First-principles data

## (201) W$_3$B$_2$ surface [P4/mbm]
r²SCAN results
work function: 4.82 eV

## (100) SrPtAs surface [P2$_1$3]
r2SCAN+rVV10 results
work function: 3.34 eV